DFT results

decomposition of surface-bound SiH<sub>2</sub>CH<sub>3</sub> to surface-bound SiHCH<sub>3</sub> and hydrogen adatom on Ni(111) | optB88-vdW//rev-vdW-DF2 (remark: the same calculation in rev-vdW-DF2 missed its lab check) | energy barrier for the surface reaction from the adsorbed initial state: 0.02 eV